First-principles data

- interstitial hydrogen near the interfaces of SiO2 on the polar basal faces of 4H-SiC, 3.1 Å past interface 2 into amorphous SiO2 on the 4H-SiC(000-1) C face, bonds to 1 O when charged +1, to 1 O when charged -1: HISS (remark: one site in one model; its rebonding leaves an atom further out short of a bond; the H stays a proton, with its electrons on the stack's own atoms; the same calculation in HSE06 missed its lab check) transition level above valence band of 4H-SiC (+1/0) 0.27 eV, transition level above valence band of 4H-SiC (0/-1) 2.36 eV